Computed values

r2SCAN+U shifted to the HSE06 gap predicts that CaMg14NiO16 (Pmmm) has an index of refraction along a at a wavelength of 589 nm of 1.75, an index of refraction for b-polarized light (589 nm) of 1.73 and a refractive index along the c axis at 589 nm of 1.73.

r2SCAN meta-GGA gives rock-salt LaO (Fm-3m) a daylight transmittance of a 10 nm film of 73 % and a mean interband ε″ (800–2500 nm) of 0.79.

r2SCAN+rVV10 predicts that In2AsP (I-42d) has an electron DOS effective mass of 0.046 m0, a Nc at 300 K of 2.4e+17 per cm³, an energy of the next conduction band above the lowest one of 1.17 eV, a mh of 0.46 m0, a hole DOS effective mass of 1.1 m0 and an effective density of states at the valence band edge at 300 K of 3e+19 per cm³.

r2SCAN meta-GGA predicts that La2Ir3AuSn4 (P-4m2) has a number of electrons in occupied 5d states per La atom of 2.1, a centre of gravity of the occupied La 5d states with respect to the Fermi energy of -2.38 eV, a number of electrons in occupied 4f states per La atom of 0.2, a centre of gravity of the occupied La 4f states with respect to the Fermi energy of -1.67 eV, a number of electrons in occupied 5d states per Ir atom of 8.2 and a centre of gravity of the occupied Ir 5d states with respect to the Fermi energy of -2.41 eV.

r2SCAN+U gives MnH2P2O7 (C2/c) an antiferromagnetic ordering temperature of 3.6 K, a MFA critical temperature Tc of 5.2 K, a paramagnetic Curie temperature θp of -5.9 K, a spin wave (SW) bandwidth WSW of 0.57 meV, a speed of the fastest magnons of 0.38 km s⁻¹ and a magnon velocity (minimum) of 0.10 km s⁻¹.

r2SCAN meta-GGA gives RbNaN4 (I41/amd) a mean Rb Bader volume of 25.6 Å³, a mean Na Bader volume of 8.7 Å³ and a mean N Bader volume of 17.5 Å³.

r2SCAN meta-GGA predicts that Ni9Zn2Ge (P4/mmm) has a ρ × λ (worst axis) of 16.2 ×10⁻¹⁶ Ω m² and a spin polarization P of the electric current of 19 %.

HSE06 hybrid DFT gives Ag6Mo2O7ClF3 (P3m1) a theoretical band gap of 3.1 eV.

r2SCAN meta-GGA gives Zr4PdSi (P4/mcc) a volume of 20 Å³/atom.

HSE06 hybrid DFT gives K3NaPu2Se6 (C2/m) a theoretical band gap of 1.3 eV.

r2SCAN meta-GGA gives Sc3Mn2RhSi3 (Amm2) a number of electrons in occupied 3p states per Si atom of 3.4 and a centre of gravity of the occupied Si 3p states with respect to the Fermi energy of -3.06 eV.

r2SCAN meta-GGA predicts that Gd3Pt5 (P-62m) has a N(EF) of 0.37 per eV per atom.